## Cd3Pb2S4Se (Imm2), same cell size and shape as Pb2Zn3S4Se
PBE results
reciprocal of the direction-averaged inverse hole effective mass: 0.775 m0

## O9Pb3Ti2Zr (Cmmm)
r²SCAN results
reciprocal of the direction-averaged inverse hole effective mass: 0.496 m0

## Al3Ga2Sb5 (Imm2), under biaxial strain of -2.25% in the (100) plane
PBEsol results
reciprocal of the direction-averaged inverse hole effective mass: 0.135 m0
strain energy: 10.30 meV per atom
mean in-plane stress (negative in compression): -2.528 GPa

## Ga3InS4 (P3m1)
PBE+D3(BJ) results
reciprocal of the direction-averaged inverse hole effective mass: 0.353 m0

## lithium bismuthate (LiBiO3) (R-3)
optB86b-vdW results
reciprocal of the direction-averaged inverse hole effective mass: 2.915 m0

## InAl5N6 (P3m1), on the lattice of InGa5N6
r²SCAN results
reciprocal of the direction-averaged inverse hole effective mass: 0.775 m0

## sinoite (disilicon dinitride oxide), 20 GPa
revPBE+D3 results
reciprocal of the direction-averaged inverse hole effective mass: 1.305 m0

## CaCd2O4Zn (P3m1)
PBEsol results
reciprocal of the direction-averaged inverse hole effective mass: 0.929 m0

## AlGa2InO6 (R3)
PBE results
remark: doubtful
reciprocal of the direction-averaged inverse hole effective mass: 1.540 m0

## AlN2Sc (R-3m)
PBEsol results
reciprocal of the direction-averaged inverse hole effective mass: 0.485 m0

## scandium(III) selenide (Sc2Se3) (Pnma)
r²SCAN results
reciprocal of the direction-averaged inverse hole effective mass: 0.526 m0

## Ga2AlP3 (I-4m2)
r2SCAN+D3(BJ) results
reciprocal of the direction-averaged inverse hole effective mass: 0.274 m0
polycrystalline shear modulus in the Voigt-Reuss-Hill approximation: 54.71 GPa
polycrystalline Young's modulus (Hill): 137.3 GPa
single-crystal elastic constant C11: 176.8 GPa
single-crystal elastic constant C12: 35.46 GPa

## Rb2PtS2 (Immm), -3.6% uniaxial strain along [100], other dimensions held
PBE results
reciprocal of the direction-averaged inverse hole effective mass: 1.343 m0
strain energy: 13.44 meV per atom
applied uniaxial stress (σ > 0 for tension): -4.393 GPa

## HfZrO4 (Pc), +2% biaxial strain in the (100) plane
LDA results
reciprocal of the direction-averaged inverse hole effective mass: 1.311 m0
strain energy: 10.81 meV per atom
mean in-plane stress (negative in compression): 7.859 GPa

## CuH12N2O6Sn (P-1)
rev-vdW-DF2 results
remark: doubtful
reciprocal of the direction-averaged inverse hole effective mass: 3.191 m0

## Al2GaInN4 (Cm), under biaxial strain of +1% in the (001) plane
PBE results
reciprocal of the direction-averaged inverse hole effective mass: 0.663 m0
strain energy: 2.292 meV per atom
mean in-plane stress (negative in compression): 2.934 GPa

## BaPbSn2O6 (I-42m), -1.5% biaxial strain in the (001) plane
PBE results
reciprocal of the direction-averaged inverse hole effective mass: 1.367 m0
strain energy: 5.173 meV per atom
mean in-plane stress (negative in compression): -3.695 GPa

## BaHf2O6Pb (P4/mmm)
PBEsol results
remark: doubtful
reciprocal of the direction-averaged inverse hole effective mass: 1.533 m0

## Ge3N8Si3 (C2), under biaxial strain of -3% in the (100) plane
PBE results
remark: doubtful
reciprocal of the direction-averaged inverse hole effective mass: 1.346 m0

## HfO5W (Pmn21), -1.5% uniaxial deformation along [100]
r²SCAN results
remark: doubtful
reciprocal of the direction-averaged inverse hole effective mass: 1.644 m0

## AlB3P4 (P-43m), +1.5% uniaxial deformation along [111]
LDA results
reciprocal of the direction-averaged inverse hole effective mass: 0.304 m0
strain energy: 2.441 meV per atom
applied uniaxial stress (σ > 0 for tension): 4.177 GPa

## Y3LuSi6N8O6 (Cm)
PBE results
reciprocal of the direction-averaged inverse hole effective mass: 1.531 m0

## HfTi3O8 (Immm)
PBEsol results
reciprocal of the direction-averaged inverse hole effective mass: 2.423 m0

## rhombohedral CuO2Sc
PBEsol results
remark: doubtful
reciprocal of the direction-averaged inverse hole effective mass: 0.900 m0